Calculated properties

* BiLi (P4/mmm), (001) surface orientation, [100] transport direction, no grain boundaries, purely diffuse surface scattering: r2SCAN + a Boltzmann size-effect model (remark: not checked against measurements; its bulk resistivity comes from a calculation that missed its lab check) resistivity of a 5 nm wide square wire at 295 K 16.0 μΩ cm, resistivity of a 10 nm wide square wire at 295 K 12.9 μΩ cm, resistivity of a 20 nm wide square wire at 295 K 11.4 μΩ cm
* SiO2 with an amorphous structure, reaction Si-O + CH3OH → Si-OCH3 + H-O of one molecule with one Si-O bond, attack on Si bonded to 4 O, cleaving one 1.62 Å bond to O that bridges 2 Si at 143°, site chosen for low product energy: r2SCAN+rVV10 (remark: this method missed its lab check on reaction energies; a learned potential made the glass) reaction free energy ΔG (T = 25 °C, p = 1 bar for each gas) -0.47 eV, reaction free energy ΔG (T = 400 °C, p = 1 bar for each gas) 0.15 eV, reaction free energy ΔG (T = 900 °C, p = 1 bar for each gas) 0.92 eV
* surface reaction COOH_ads → CO2_ads + H_ads on single-crystal Rh(211): rev-vdW-DF2 (remark: this method missed its lab check) intrinsic activation energy of the surface step, from the adsorbed reactant 0.86 eV
* interstitial H in amorphous Ga-Zn oxide (Ga:Zn = 1:1), 162-atom sample no. 4: HSE06 (relaxed in HSE06) + transition-state theory with r2SCAN prefactors (remark: a learned potential made the glass; the activation energy is too high, to judge by measurements) log₁₀(D / cm² s⁻¹) at 100 °C for EF = E_CBM, including trapping at q = -1 -17.7, log₁₀(D / cm² s⁻¹) at 200 °C for EF = E_CBM, including trapping at q = -1 -14.3, log₁₀(D / cm² s⁻¹) at 300 °C for EF = E_CBM, including trapping at q = -1 -12.0, log₁₀(D / cm² s⁻¹) at 400 °C for EF = E_CBM, including trapping at q = -1 -10.5
* reaction Mo(Cp)* → Mo* + (Cp)* on Mo(111): optB88-vdW//rev-vdW-DF2 (remark: the same calculation in rev-vdW-DF2 missed its lab check; DFT didn't follow the whole path) intrinsic activation energy of the surface step, from the adsorbed reactant 1.19 eV
* InPtSr (Pnma), r²SCAN meta-GGA geometry, axes labelled c, a, b from longest to shortest: r²SCAN Fermi velocity averaged over the Fermi surface 5.89 ×10⁵ m/s
* Y/1H-MoS2 free-standing monolayer with two adjacent top-face S monovacancies (one Y atom): rev-vdW-DF2 on r2SCAN+rVV10 geometries (remark: the same calculation in r2SCAN+rVV10 missed its lab check; the top is a crossing of two electronic states) transition-state energy for penetration relative to the free atom -0.90 eV, transition-state energy of through-layer migration, adatom on the pristine layer as reference 1.63 eV
* polar orthorhombic (Pca21) HfO2 with Ce on 6.25% of the cation sites, stress-free, one quasi-random Hf30Ce2O64 cell: r2SCAN+rVV10 average Born effective charge of Ce 5.46 e, average Born effective charge of Hf 5.24 e, average Born effective charge of O -2.62 e
* gaseous CoCl2(tmeda), name: dichloro(tetramethylethylenediamine)cobalt: ωB97X-D3(BJ) q_Hirshfeld(Co) 0.26 e, partial charge per Cl atom (Hirshfeld) -0.36 e, Hirshfeld charge on the tetramethylethylenediamine ligand 0.47 e, Hirshfeld spin density on Co 2.66, Hirshfeld spin population ρ_spin of each Cl 0.10, Hirshfeld spin population on the tetramethylethylenediamine ligand 0.14
* shorted BaTiO3-based FeCAP (P4mm phase, (001) orientation) with Cr(001) electrodes, 16 cation planes thick, ending in TiO2 below and BaO above, bcc Cr strained to fit the film, single domain, polarized away from the top interface, planes counted from the interface that the polarization points away from: r2SCAN+rVV10 (remark: not checked against measurements; an interface reacted) LDOS at EF (cation plane 13) 0.0026 per eV per cation, LDOS at EF (cation plane 14) 0.19 per eV per cation, LDOS at EF (cation plane 15) 0.011 per eV per cation, LDOS at EF (cation plane 16) 0.40 per eV per cation
* anatase TiO2 (I4_1/amd), Cu_Ti center, charge 0, spin 3/2, about C2v symmetry, nucleus: O with 2 Ti at 1.92 Å and 1 Cu at 1.97 Å, 1.97 Å from the atom with the most spin: DD-PBE0 on HSE06 geometries (remark: a lower, rearranged state exists; the sign means little, as η is near 1) CQ(¹⁷O) -3.79 MHz
* elementary step SiCl2I2* → SiCl2I* + I* at the Ni/Si-terminated (111) surface of NiSi: optB88-vdW//rev-vdW-DF2 (remark: not checked against measurements) ΔE of reaction with adsorbates at infinite separation -1.71 eV